Relaxed structures from a DFT study of one impact of a neutral 25 eV Cl atom on Si(100)-(2×1), with one Br on each dimer atom; incident along the normal, aimed at a point 0.1 Å from the highest Si atom, on a line that passes 0.77 Å from Br 2.1 Å above the top and 0.10 Å from Si at the top

They can include metastable forms, forms that only their symmetry keeps from distorting, and reference structures, such as a clean host or a free molecule. Many lattices were held, and may come from another functional. Learned potentials proposed many of the starting structures, and made any amorphous part.

A slab after an impact (16 Br, 32 H and 144 Si atoms), relaxed in r2SCAN with the first 64 atoms held:
192
Lattice="10.8715 10.8715 0 -10.8715 10.8715 0 0 0 27.7" pbc="T T F"
H 0.806 0.806 2.004
H 1.912 1.912 2.004
H -1.914 3.522 2
H 3.524 3.524 2.004
H -0.804 4.632 2
H 4.63 4.63 2.004
H -4.63 6.241 2.004
H 0.804 6.24 2
H 6.242 6.242 2.004
H -3.524 7.348 2.004
H 1.914 7.349 2
H 7.348 7.348 2.004
H -7.35 8.958 2
H -1.912 8.959 2.004
H 3.522 8.958 2
H 8.959 8.959 2.004
H -6.24 10.067 2
H -0.806 10.066 2.004
H 4.632 10.067 2
H 10.066 10.066 2.004
H -4.632 11.676 2
H 0.806 11.677 2.004
H 6.24 11.676 2
H -3.522 12.785 2
H 1.912 12.784 2.004
H 7.349 12.785 2
H -1.914 14.394 2
H 3.524 14.395 2.004
H -0.804 15.503 2
H 4.63 15.502 2.004
H 0.804 17.111 2
H 1.914 18.221 2
Si 0 0 2.927
Si -2.718 2.718 2.927
Si 2.718 2.718 2.927
Si -5.436 5.436 2.927
Si 0 5.436 2.927
Si 5.436 5.436 2.927
Si -8.154 8.154 2.927
Si -2.718 8.154 2.927
Si 2.718 8.154 2.927
Si 8.154 8.154 2.927
Si -5.436 10.872 2.927
Si 0 10.872 2.927
Si 5.436 10.872 2.927
Si -2.718 13.589 2.927
Si 2.718 13.589 2.927
Si 0 16.307 2.927
Si -1.359 1.359 4.286
Si -4.077 4.077 4.286
Si 1.359 4.077 4.286
Si -6.795 6.795 4.286
Si -1.359 6.795 4.286
Si 4.077 6.795 4.286
Si -9.513 9.513 4.286
Si -4.077 9.513 4.286
Si 1.359 9.513 4.286
Si 6.795 9.513 4.286
Si -6.795 12.231 4.286
Si -1.359 12.231 4.286
Si 4.077 12.231 4.286
Si -4.077 14.948 4.286
Si 1.359 14.948 4.286
Si -1.359 17.666 4.286
Si 0.002 2.72 5.648
Si -2.718 5.437 5.621
Si 2.717 5.438 5.649
Si 0 8.156 5.624
Si 5.43 8.159 5.645
Si -8.149 10.87 5.626
Si 2.709 10.878 5.626
Si 8.16 10.861 5.635
Si -5.432 13.588 5.625
Si -0.002 13.592 5.65
Si 5.436 13.591 5.621
Si -2.719 16.305 5.623
Si 2.717 16.308 5.646
Si 0.013 19.022 5.625
Si -5.435 8.157 5.651
Si -2.718 10.873 5.652
Si -1.373 4.096 6.985
Si -4.058 6.783 6.987
Si 1.338 6.809 6.99
Si -6.794 9.538 7.001
Si -1.341 9.502 6.992
Si 4.046 9.524 6.985
Si -9.493 12.219 6.984
Si -4.087 12.248 6.999
Si 1.359 12.217 6.998
Si 6.774 12.219 6.959
Si -6.775 14.939 6.983
Si 4.089 14.94 6.985
Si -1.378 14.959 6.993
Si -4.062 17.662 6.975
Si 1.369 17.691 7
Si -1.334 20.371 6.979
Si -5.411 5.418 8.339
Si -2.687 8.129 8.341
Si 2.674 8.185 8.347
Si -10.829 10.836 8.334
Si 5.398 10.894 8.33
Si -8.122 13.566 8.333
Si 2.735 13.575 8.335
Si 8.137 13.57 8.292
Si -5.411 16.3 8.327
Si -0.037 16.356 8.324
Si -2.695 19.014 8.327
Si -0.033 5.47 8.354
Si -8.137 8.181 8.371
Si -5.449 10.904 8.366
Si 0.005 10.855 8.366
Si -2.743 13.61 8.364
Si 1.361 4.074 9.601
Si 4.068 6.801 9.601
Si -4.033 9.523 9.629
Si 6.787 9.517 9.598
Si 9.522 12.218 9.596
Si 1.354 14.984 9.582
Si -6.727 6.82 9.68
Si -1.385 12.215 9.675
Si 6.776 14.871 9.691
Si -1.372 6.809 9.796
Si -9.493 9.516 9.779
Si 1.331 9.507 9.792
Si -6.795 12.248 9.784
Si 4.057 12.222 9.763
Si -4.077 14.98 9.761
Si -1.364 17.693 9.766
Si 0.022 2.694 10.918
Si 2.709 5.442 10.921
Si 5.424 8.163 10.918
Si 8.149 10.874 10.914
Si -0.007 13.637 10.91
Si 2.704 16.339 10.917
Si -2.725 5.313 11.049
Si -5.345 8.224 11.034
Si -2.756 10.861 11.041
Si -5.429 13.631 11.142
Si 5.42 13.572 11.146
Si -0.035 8.186 11.222
Si -8.122 10.851 11.171
Si 2.701 10.874 11.158
Si -2.728 16.346 11.153
Si -0.003 19.042 11.159
Si -4.265 6.554 12.304
Si 1.314 1.405 12.41
Si -1.282 3.986 12.381
Si 4.007 4.158 12.407
Si 1.41 6.733 12.397
Si 6.709 6.876 12.408
Si 4.133 9.46 12.397
Si 9.44 9.586 12.4
Si -4.11 12.177 12.429
Si 6.854 12.163 12.397
Si 1.304 12.35 12.367
Si -1.305 14.932 12.393
Si 3.943 14.974 12.364
Si 1.424 17.638 12.413
Si -6.629 9.544 12.486
Si -1.412 9.623 12.533
Si -0.506 11.536 13.544
Si -0.501 0.504 13.608
Si 2.22 3.211 13.609
Si 0.513 4.921 13.595
Si 4.905 5.967 13.622
Si -7.646 7.728 13.588
Si 3.197 7.671 13.592
Si 7.644 8.665 13.606
Si 5.934 10.369 13.607
Si 8.658 13.08 13.593
Si -2.295 13.156 13.562
Si 2.183 14.103 13.604
Si 0.5 15.832 13.612
Si 4.768 16.75 13.602
Si -5.658 11.181 13.94
Br -2.801 6.73 14.137
Si -1.855 8.876 14.773
Br -4.022 9.894 15.284
Br 2.71 2.72 15.727
Br -2.741 2.771 15.682
Br 0.06 5.421 15.73
Br 5.367 5.506 15.747
Br -8.082 8.284 15.702
Br 2.603 8.262 15.655
Br 5.442 10.871 15.716
Br 10.857 10.877 15.721
Br -0.014 11.209 15.726
Br 2.772 13.568 15.677
Br -2.853 13.681 15.656
Br 0.027 16.33 15.727
Br 5.257 16.276 15.717
Br -2.712 19.015 15.705
